ordered AlTe0.375Se0.375S0.25 (Pm, #6)
functional: PET-OMAD-S+D3(BJ) (machine-learned potential)
lowest optical phonon frequency at Γ (imaginary shown as negative): 22.44 1/cm

Cs2BiSbTe4 (C2/m, #12)
functional: GGA-PBEsol
remark: doubtful
average ε_∞: 12.16
mean long-wavelength refractive index: 3.488

TaWMo2Se8 (Pmm2)
functional: PBE+D3(BJ)
V/N: 20.1 Å³/atom

Pb2ZrRuO6 (Pmm2)
functional: r²SCAN
DOS near E_F (about ±0.2 eV): 0.195 states/eV per atom
near-E_F spin polarization: -88.70 %
maximum local spin moment: 1.440 Bohr magnetons